First-principles data

At the DFT-HSE06 level, Ho$_2$SiI$_2$ (space group R-3m) (remark: 4f levels left out) shows a calculated min. direct gap of 0.92 eV.